| Compound | Method | Highest zone-center phonon frequency of the computed cell [cm^-1] |
|---|---|---|
| rutile-type ZnF₂ | DFT-PBEsol | 507.3 |